Calculations on an N atom (bonded to 2 C and Zr; one of 3 alike) of intact adsorbed Zr(NMe2)4 on amorphous Al2O3 surface with OH at an areal density of 7.2 nm⁻² (adsorbed at an areal density of 0.45/nm²) with r2SCAN ΔSCF on r2SCAN+rVV10 geometries (remark: its lab check passed, but had no case like this; one small patch, and a learned potential made the glass; the surface is metastable, as it has a lower form; at best metastable, as a reacted form is lower) yield a core-level N 1s binding energy (from the vacuum level of the adsorbate-free surface, calibrated to one measured line) of 402.90 eV.
Calculations on a surface N atom (bonded to H and Si, and to V of the adsorbate; donating an H bond to N; level with the adsorbate-free surface's top heavy atom) beside the adsorbed product of the step N-H* + VOCl3 → N-VOCl2* + HCl on β-Si3N4(0001) with 6.0 NH2 and 6.0 NH per nm² (coverage 0.67 per nm²) with PBEsol ΔSCF on r2SCAN+rVV10 geometries (remark: its lab check passed, but had no case like this; the product may have lower forms; less sure, as electrons probably drifted into a level that the hole pulls down) yield a core-level N 1s binding energy (from the vacuum level of the adsorbate-free surface, calibrated to one measured line) of 401.68 eV and a core-level N 1s binding-energy shift (relative to the substrate's own line) of 1.13 eV.
With PBEsol ΔSCF on r2SCAN+rVV10 geometries, we obtain for a surface N atom (bonded to 3 Ga, and to C of the adsorbate; level with the adsorbate-free surface's top heavy atom) beside intact adsorbed C2H4 on pristine GaN(10-10) (adsorbed at an areal density of 1.01/nm²) (remark: its lab check passed, but had no case like this) a core-level N 1s binding energy (from the vacuum level of the adsorbate-free surface, calibrated to one measured line) of 402.29 eV and a core-level N 1s binding-energy shift (relative to the substrate's own line) of 0.21 eV.
With r2SCAN ΔSCF on r2SCAN+rVV10 geometries, we obtain for a surface N atom (bonded to 2 H and Si, and to B of the adsorbate; level with the adsorbate-free surface's top heavy atom) beside intact adsorbed BF3 on Si(100)-(2×1) with every dimer capped by one NH2 and one H, the NH2 groups aligned on one side of the row (adsorbed at an areal density of 0.85/nm²) (remark: its lab check passed, but had no case like this) a core-level N 1s binding energy (from the vacuum level of the adsorbate-free surface, calibrated to one measured line) of 404.36 eV.
Calculations on an N atom (bonded to H and 2 C, and to Ta of the surface) of intact adsorbed HNMe2 on bare cubic TaN(100), distorted (coverage 0.65 per nm²) with RPBE ΔSCF on r2SCAN+rVV10 geometries (remark: its lab check passed, but had no case like this; the thin slab distorts; the surface is metastable, as it has a lower form; the slab is probably too thin, so it may be 0.4 eV off) yield a core-level N 1s binding energy (from the Fermi level, calibrated to one measured line) of 401.14 eV and a core-level N 1s binding-energy shift (relative to the substrate's own line) of 2.69 eV.
With PBEsol ΔSCF on r2SCAN+rVV10 geometries, we obtain for an N atom (in C6H4N3; bonded to 2 N, and to Hf of the surface) of reacted benzotriazole (split into C6H4N3 (on Hf) and H (on O)) on clean monoclinic HfO2(-111) surface (adsorbed at an areal density of 0.76/nm²) (remark: its lab check passed, but had no case like this; other products may be lower) a core-level N 1s binding energy (from the vacuum level of the adsorbate-free surface, calibrated to one measured line) of 405.33 eV.